Al$_{3}$InP$_{4}$ (P$\bar{4}$3m, No. 215), Ni$_{Al}$, an ordered alloy / r2SCAN with HSE06 band edges (remark: this method missed its lab check) / lowest stable charge: -2 e
Ga3AlP4 (P-43m), Sb on Al's site, an ordered alloy / DD-RSH-CAM (remark: a charge may not be stable) / lowest stable charge: -1 e
Zn2SnO4 (P4122), As on O's site, on the 8d site with 3 Zn + 1 Sn neighbours at a mean 2.04 Å / DD-RSH-CAM (remark: a lower state may be missing; a further charge may be stable; this method missed its lab check) / lowest stable charge: -1 e
MgZn3Se4 (P-43m), As on Se's site, an ordered alloy / DD-RSH-CAM (remark: a further charge may be stable; this method missed its lab check) / lowest stable charge: -1 e
Al$_{7}$BN$_{8}$ (Cm, No. 8), Mn$_{Al}$, an ordered alloy, on the 4b site with 4 N neighbours at a mean 1.90 Å / r2SCAN with HSE06 band edges (remark: a charge may not be stable; the carriers may be the host's own; this method missed its lab check) / lowest stable charge: -2 e
Al$_{3}$GaP$_{4}$ (P$\bar{4}$3m, No. 215), Sn$_{P}$, an ordered alloy / HSE06 hybrid DFT (remark: not checked against measurements) / lowest stable charge: -1 e
PbZrO3 (Pbam), Ge on Pb's site, on the 4g site with 4 O neighbours at a mean 2.50 Å / r2SCAN with HSE06 band edges (remark: a charge may not be stable) / lowest stable charge: -2 e
aluminum antimonide (AlSb), Ag$_{i}$ / HSE06 hybrid DFT (remark: a lower state may be missing; the guest may have taken a host atom's site; this method missed its lab check) / lowest stable charge: -1 e
rhombohedral aluminum fluoride, Se$_{F}$ / r2SCAN with HSE06 band edges (remark: this method missed its lab check) / lowest stable charge: -1 e
Ge$_{4}$S$_{3}$Se (P$\bar{1}$, No. 2), Sb$_{Se}$, an ordered alloy / DD-RSH-CAM (remark: a further charge may be stable; this method missed its lab check) / lowest stable charge: -1 e
Al$_{8}$As$_{7}$Sb (F$\bar{4}$3m, No. 216), Fe$_{i}$, an ordered alloy / HSE06 hybrid DFT (remark: a lower state may be missing; this method missed its lab check) / lowest stable charge: 0.00 e
S$_{3}$SeZn$_{4}$ (P$\bar{4}$3m, No. 215), B$_{Se}$, an ordered alloy / r2SCAN with HSE06 band edges / lowest stable charge: -2 e